GGA-PBEsol run on BaSrGa₄Te₈ [#5], +0.75% uniaxial strain along [001] finished: longest center-to-vertex distance in the Ga coordination polyhedron = 2.655 angstrom, mean transverse strain ε_trans = -0.198 %
r²SCAN run on In3Ga3PAs5 [Pmm2], +0.75% uniaxial strain along [001] finished: longest center-to-vertex distance in the Ga coordination polyhedron = 2.494 angstrom, mean transverse strain ε_trans = -0.249 %
r²SCAN run on In₂GaAlP₄ [#8], -1% biaxial strain in the (001) plane finished: longest center-to-vertex distance in the Ga coordination polyhedron = 2.384 angstrom, strain perpendicular to the (001) plane = 0.821 %
GGA-PBE run on Sc₂AlGaO₆ [#8], -2.4% biaxial strain in the (010) plane finished: longest center-to-vertex distance in the Ga coordination polyhedron = 1.919 angstrom, strain perpendicular to the (010) plane = 1.394 %
GGA-PBEsol run on ordered In₀.₂₅Ga₀.₇₅N [#8], -1.5% biaxial strain in the (100) plane finished: longest center-to-vertex distance in the Ga coordination polyhedron = 2.006 angstrom, strain perpendicular to the (100) plane = 0.860 %
GGA-PBEsol run on InGaNAs [#6], +1% uniaxial strain along [010] finished: longest center-to-vertex distance in the Ga coordination polyhedron = 2.147 angstrom, mean transverse strain ε_trans = -0.260 %
GGA-PBEsol run on ordered Ga₁.₅Al₀.₅O₃ [#8], at 6 GPa finished: longest center-to-vertex distance in the Ga coordination polyhedron = 2.041 angstrom, volumetric change = -3.205 %
GGA-PBEsol run on Ti₃Ni₃Ga₂B [#38], -1% biaxial strain in the (001) plane finished: longest center-to-vertex distance in the Ga coordination polyhedron = 2.954 angstrom, strain perpendicular to the (001) plane = 0.970 %
GGA-PBEsol run on Ga3PAsSb [Imm2], +1% biaxial strain in the (001) plane finished: longest center-to-vertex distance in the Ga coordination polyhedron = 2.597 angstrom, strain perpendicular to the (001) plane = -0.921 %
GGA-PBE run on InGa₂P₃ [#36], -1% uniaxial strain along [100] finished: longest center-to-vertex distance in the Ga coordination polyhedron = 2.414 angstrom, mean transverse strain ε_trans = 0.213 %
r²SCAN run on ordered In₀.₅Ga₀.₅Te [#23] finished: longest center-to-vertex distance in the Ga coordination polyhedron = 3.655 angstrom
GGA-PBEsol run on beta-Ga₂O₃ [#12], +1% biaxial strain in the (100) plane finished: longest center-to-vertex distance in the Ga coordination polyhedron = 2.097 angstrom, strain perpendicular to the (100) plane = -1.235 %
GGA-PBEsol run on ordered Ga₀.₇₅Al₀.₂₅N [#8], +3% uniaxial strain along [001] finished: longest center-to-vertex distance in the Ga coordination polyhedron = 1.978 angstrom, mean transverse strain ε_trans = -0.701 %
GGA-PBEsol run on In₂GaAl₃P₆ [#8], -2% uniaxial strain along [010] finished: longest center-to-vertex distance in the Ga coordination polyhedron = 2.405 angstrom, mean transverse strain ε_trans = 0.524 %
GGA-PBEsol run on ordered In₀.₇₅Ga₀.₂₅As [#25], +2% biaxial strain in the (001) plane finished: longest center-to-vertex distance in the Ga coordination polyhedron = 2.529 angstrom, strain perpendicular to the (001) plane = -2.304 %
GGA-PBEsol run on Ag₂Ga₂SeS₃ [#1], +1.2% biaxial strain in the (001) plane finished: longest center-to-vertex distance in the Ga coordination polyhedron = 2.593 angstrom, strain perpendicular to the (001) plane = -0.915 %